Simulation summary

At the TPSS level, a Zr_Ti center (12-fold site) in tetragonal Ti3B2 [P4/mbm] (1 in 18) shows a density of states within about 0.4 eV of the Fermi level of 0.945 states/eV per atom.

According to PBEsol+D3(BJ), orthorhombic Sr8BiSb3O2 [Amm2] (remark: doubtful: it includes the strain energy of another functional's geometry) has an energy of mixing from Sr4Bi2O and Sr4Sb2O in the I4/mmm structure of 1.440 meV/atom.

According to HSE12s+SOC, the tetragonal V2MoPd(110) surface [P4/mmm] (10.8 Å film) (remark: doubtful: it includes the strain energy of another functional's geometry) has a surface energy of 2.2 J/m².

According to r2SCAN+rVV10, the (100) surface of RhCo2Pt [I-4m2] (5.5 Å film) has a work function of 4.9 eV.

According to r2SCAN+SOC, an O_N center in tetragonal Sr2RhAuN [P4/mmm] (1 in 6) has a density of states within about 0.4 eV of the Fermi level of 0.378 states/eV per atom.

At the BEEF-vdW level, the tetragonal ordered Ba2.5Ca0.5Mg2(101) surface [P4/mmm] (12.6 Å film) (remark: doubtful) shows a density of states within about 0.2 eV of the Fermi level of 1.269 states/eV per atom.

According to hybrid DFT (HSE06), Ga substituting for Ge (site 1 of 2) in Hf3Ge3N8 [C2] (1 in 6) has a computed widest gap near the Fermi level of 2.419 eV, a computed gap between filled and empty levels of 0.309 eV, a net spin moment of the cell of 1 μB and a largest spin moment on one atom of 0.257 μB.

At the DFT (r2SCAN) level, triclinic Cu3AgZn2Sn2S8 [P1] shows a volume of 21 Å³ per atom.